Formula & Symmetry & Case & Functional & Remark & Result \\
\hline
(111) surface of germanium with every outermost atom terminated by a single hydrogen atom & - & etch step (*Ge)3GeH + HF(g) → (*Ge)3GeF + H2(g) (HF replacing H), 1.25 nm² cell & r2SCAN+rVV10 & - & zero-point correction to the activation barrier (from the adsorbed state) -0.09 eV; zero-point correction to the transition-state energy (relative to the separated reactants) -0.05 eV; zero-point correction to the adsorption energy before reaction 0.04 eV; zero-point correction to the reaction energy (from the separated reactants to the separated products) -0.12 eV \\
otherwise H-covered 4H-SiC(000-1) & - & reaction SiHCl(g) → SiHCl* (addition to dangling bonds; the Si atom bridges the two sites) at two neighbouring top atoms (bare C and bare C), 0.98 nm² cell & transition-state theory on ωB97M-V//r2SCAN+rVV10 & r2SCAN+rVV10 missed its lab check on barriers; a spin crossing wasn't calculated; the saddle may be that of another motion & log10 of the rate constant of crossing the barrier in s⁻¹ (from the adsorbed state, 1100 °C) 12.0; log10 of the rate constant of crossing the barrier in s⁻¹ (from the adsorbed state, 1350 °C) 12.0; log10 of the rate constant of crossing the barrier in s⁻¹ (from the adsorbed state, 1600 °C) 12.1 \\
hydrogenated amorphous silicon carbonitride (a-SiCN:H, 21 at.% H, Si₄₆N₃₂C₂₆H₂₈ cell) & - & one N2 molecule, at one cell's lowest site, centred 2.18 Å from the nearest atom of the undisturbed glass, closest contact N to H 2.21 Å & PBE0-D3(BJ) on r2SCAN+rVV10 geometries & not checked against measurements; the glass is a bond-switching model; for the intact gas, which may also react with the glass & solution energy (from the free gas, negative if bound) 0.16 eV \\
Mn at the coincidence-site-lattice interface Cu(111)/bcc Ta(110) & - & one solute atom per 0.78 nm², matched at 14:10 surface cells, rotated by 10.2°, Ta strained by 3.1% and -2.7% & RPBE & the same calculation in r2SCAN missed its lab check; an idealized interface, with no sites tried inside the Ta; the conductor would break within itself first & Rice-Wang change in the work of separation per solute atom (negative if embrittling) (solute on the Cu fracture surface) 0.23 eV \\
amorphous phase of HfO₂ & - & one Ar atom, at one cell's bottleneck, in a ring of 5 Hf and 5 O atoms, centred 1.59 Å from the nearest atom of the undisturbed glass, closest contact Ar to O 2.48 Å, at the transition state & r2SCAN+rVV10 & a learned potential made the glass; bonds of the glass change; a lower path may be missing & Bader charge of Ar -0.05 e; largest displacement of an atom of the glass 1.77 Å; strain energy of the glass 3.42 eV \\
the gas-phase dissociation MnI(CO)2 → Mn(CO)2 + I & - & - & PBE0-D3(BJ)//ωB97X-D3(BJ) & not checked against measurements & bond dissociation energy at 0 K 2.95 eV \\
Rh2Si & Pnma & 0.2 at.% excess Rh & r2SCAN + transition-state theory with r2SCAN vibrations & this method missed its lab check on diffusion in compounds; a lower path may exist & Arrhenius activation energy at 300 °C of the net-transport (not tracer) diffusivity of Rh (along c) 3.42 eV; log10 of the net-transport (not tracer) diffusivity of Rh in cm²/s at 100 °C (along c) -45.8; log10 of the net-transport (not tracer) diffusivity of Rh in cm²/s at 300 °C (along c) -29.7; log10 of the net-transport (not tracer) diffusivity of Rh in cm²/s at 400 °C (along c) -25.2; prefactor of the net-transport (not tracer) diffusivity of Rh (along c) 3 cm²/s; activation volume of the net-transport (not tracer) diffusivity of Rh (along c) 1.04 atomic volumes \\
cubic SrTiO₃ & - & F-for-O substitution (F_O) & DD-RSH-CAM + a hydrogenic model with r2SCAN's band mass & this method missed its lab check & transition level above valence band (+1/0) 4.27 eV; transition level below conduction band (+1/0) 0.00 eV \\
amorphous oxide of In and Ga in the atomic ratio 2:1 & - & O atom (bonded to 3 In and 1 Ga; to 3 In without the defect; 2.58 Å from the defect) at interstitial H (charge -1; as H on metal; nearest metals In at 1.8 Å, In at 2.2 Å, Ga at 2.3 Å, In at 2.6 Å and Ga at 3.5 Å) & r²SCAN & not checked against measurements; a learned potential made the glass; usually not the lowest form at this charge; without the cell's charged background, about 0.2 eV higher per unit of positive charge; with the core hole its sign may differ & initial-state O 1s binding-energy shift (relative to its element's mean in the defect-free film) -0.04 eV; initial-state O 1s binding-energy shift (relative to the same atom without the defect) 0.00 eV \\
the gas-phase dissociative ionization e⁻ + Ge(SiH3)4 → Ge(SiH3)3 + SiH3⁺ + 2 e⁻ & - & - & B2GP-PLYP-D3(BJ)//ωB97X-D3(BJ) & not checked against measurements & thermochemical threshold energy at 0 K 11.02 eV \\
aqueous reaction of H₂SO₄ with Si(OH)₃–N(SiH₃)₂ (a molecular model of silicon nitride) to cleave the Si–N linkage & - & 3 further explicit waters, etchant at 1 mol/L, its parts already together, associative path & ωB97M-V/SMD//B3LYP-D4 & this method missed its lab check; ωB97M-V's Si-N barriers are far below those from measured etch rates & gas-phase electronic part of the Gibbs energy barrier at 25 °C -136.1 kJ/mol; continuum solvation part of the Gibbs energy barrier at 25 °C 107.1 kJ/mol; zero-point part of the Gibbs energy barrier at 25 °C 11.3 kJ/mol; thermal enthalpy part of the Gibbs energy barrier at 25 °C -1.0 kJ/mol; entropic (-TΔS) part of the Gibbs energy barrier at 25 °C 60.4 kJ/mol \\
beta-Si3N4 & P63/m & Ir on Si's site, net spin 0 μB at charge +1 and 1 μB at charge 0 & HSE06 + one-dimensional multiphonon theory & depends on where the coupling is taken; such values missed their lab check badly, and real capture can be far faster & direct multiphonon capture cross-section at 300 K (hole capture at charge 0) 8.7e-18 cm²; direct multiphonon capture cross-section at 150 K (hole capture at charge 0) 7.2e-18 cm²; direct multiphonon capture cross-section at 450 K (hole capture at charge 0) 1.3e-17 cm²; direct multiphonon capture coefficient at 300 K (hole capture at charge 0) 1e-10 cm³/s; activation energy of the capture cross-section near 300 K (hole capture at charge 0) 0.02 eV \\
Rh-Al compound RhAl & Pm3̄m, cubic & atomic site-swapping disorder, long-range order parameter 0.00, where 1 is ordered and 0 random, atoms at rest, averaged over directions & r2SCAN + Kubo-Greenwood on PBEsol geometries & not checked against measurements; the lattice partly rebuilt itself on relaxing; a cell changed shape, which a film might not allow; not fully relaxed & residual resistivity 170 μΩ cm \\
H + WCl₆ → HCl + WCl₅ (abstraction, gas phase) & - & - & transition-state theory with Eckart tunneling on PBE0-D3(BJ)//ωB97X-D3(BJ) & not checked against measurements; a lower saddle may exist; strong spin-orbit coupling is left out & log10 of the rate constant in cm³ molecule⁻¹ s⁻¹ (100 °C, high-pressure limit) -9.4; log10 of the rate constant in cm³ molecule⁻¹ s⁻¹ (200 °C, high-pressure limit) -9.3; log10 of the rate constant in cm³ molecule⁻¹ s⁻¹ (300 °C, high-pressure limit) -9.3; log10 of the rate constant in cm³ molecule⁻¹ s⁻¹ (400 °C, high-pressure limit) -9.3 \\
SiI₂OCH₃* → SiIOCH₃* + I* on the Si-terminated TaSi₂(101̄2) surface & - & - & optB88-vdW//rev-vdW-DF2 & not checked against measurements; a pose with a barely broken bond is lower; the surface itself rearranges & reaction energy (each species adsorbed separately) -0.32 eV \\
Cu(111) with Ir in a quarter of its top layer & - & - & r2SCAN+rVV10 & the added element's arrangement is assumed & d-band centre of top-layer Cu relative to the Fermi level -2.46 eV; d-band centre of top-layer Ir relative to the Fermi level -1.74 eV \\
vacant O site near the boundary between non-crystalline HfO₂ and non-crystalline SiO₂ & - & 2.7 Å into the amorphous HfO2 from interface 1, at a site bonded to 3 Hf & HSE06 & one site in one model; not converged with the cell's size; this method missed its lab check & transition level above valence band of amorphous HfO2 (+1/0) 4.37 eV; transition level below conduction band of amorphous HfO2 (+1/0) 1.18 eV; transition level above valence band of amorphous SiO2 (+1/0) 5.16 eV; transition level below conduction band of amorphous SiO2 (+1/0) 2.31 eV \\
bare Pt(111) & - & reaction Hf(NMe2)4 → Hf(NMe2)3* + NMe2* (dissociative adsorption), 1.07 nm² cell & r2SCAN+rVV10 & crowded by its periodic images; its electronic state is in doubt; the saddle covers only a later part of the step & Hf-N distance at the transition state (a bond that the reaction breaks) 3.07 Å; lower bound on the transition state's imaginary frequency 29 cm-1 \\
antipolar orthorhombic (Pbca) HfO2 with Dy on 12.5% of the cation sites and compensating vacancies on 3.12% of the O sites & - & stress-free, one quasi-random Hf28Dy4O62 cell & HSE06 on r2SCAN+rVV10 geometries & not checked against measurements; 4f levels left out & highest filled level relative to the polar Pca21 phase's (aligned at the anions) -0.07 eV; lowest empty level relative to the polar Pca21 phase's (aligned at the anions) -0.03 eV \\
α-cristobalite SiO2(101) with 4.9 Si-H per nm² & - & etch step (*O)3SiH + H2O(g) → (*O)3Si(OH) + H2(g) (H2O replacing H), 1.63 nm² cell & rev-vdW-DF2//r2SCAN+rVV10 & r2SCAN+rVV10 missed its lab check on barriers & activation barrier (from the adsorbed state) 1.56 eV; transition-state energy (relative to the separated reactants) 1.33 eV; reverse barrier (from the adsorbed products) 2.37 eV; overall barrier (largest rise from any state to a later one, desorption included) 1.56 eV \\
OH-terminated amorphous InGaZnO₄ (6.9 OH/nm²) & - & reaction O-H* + ZnEt2 → O-ZnEt* + C2H6 (first ligand exchange), 1.16 nm² cell & transition-state theory on HSE06-D3(BJ)//r2SCAN+rVV10 & r2SCAN+rVV10 missed its lab check on barriers; one patch of a glass that a learned potential made & log10 of the rate constant of crossing the barrier in s⁻¹ (from the adsorbed state, 100 °C) 6.1; log10 of the rate constant of crossing the barrier in s⁻¹ (from the adsorbed state, 200 °C) 7.5; log10 of the rate constant of crossing the barrier in s⁻¹ (from the adsorbed state, 300 °C) 8.4; log10 of the rate constant of crossing the barrier in s⁻¹ (from the adsorbed state, 400 °C) 9.1 \\
ferroelectric o-phase (Pca21) Hf₀.₅Zr₀.₅O₂ (001) layer between two grounded Mo (110) contacts & - & 8 cation planes thick, ordered alloy, bcc Mo strained to fit the film, abrupt single-domain model, polarization counted from cubic fluorite, with Ti in place of all the outermost cations at its top interface, polarized toward the top interface, at the interface that the polarization points toward & r2SCAN+rVV10 & not checked against measurements; the film reconstructed here & areal density of contacts from the film's O to the electrode's Mo 12.6 per nm²; shortest length of contacts from the film's O to the electrode's Mo 2.08 Å; mean length of contacts from the film's O to the electrode's Mo 2.15 Å; areal density of contacts from the film's Ti to the electrode's Mo 27.8 per nm²; shortest length of contacts from the film's Ti to the electrode's Mo 2.63 Å; mean length of contacts from the film's Ti to the electrode's Mo 3.12 Å \\
O vacancy with 2 added H atoms near the amorphous HfO₂/amorphous In₃GaZn₂O₈ interface & - & 2.9 Å into the amorphous In3GaZn2O8 from interface 1 & HSE06 & one site in one model; includes a wider rearrangement of the stack; a lower structure may be missing; the passivant doesn't stay bonded at the defect; not checked against measurements & binding energy (positive if bound) relative to 2 separate atoms of interstitial H 6.3 Å into the amorphous In3GaZn2O8 (Fermi level at the VBM of amorphous In3GaZn2O8) -1.13 eV; binding energy (positive if bound) relative to 2 separate atoms of interstitial H 6.3 Å into the amorphous In3GaZn2O8 (Fermi level at mid-gap of amorphous In3GaZn2O8) -1.13 eV \\
bare Co(0001) & - & surface Co atom (bonded to 9 Co, and to C and Mo of the adsorbate; level with the adsorbate-free surface's top heavy atom) beside intact adsorbed Mo(CO)6, coverage 1.19 per nm² & PBEsol ΔSCF on r2SCAN+rVV10 geometries & its lab check passed, but had no case like this; its calibration, in a metal, may not carry over; at best metastable, as a reacted form is lower; about the mean of a spin-split line & core-level Co 2p3/2 binding energy (from the Fermi level, calibrated to one measured line) 778.35 eV \\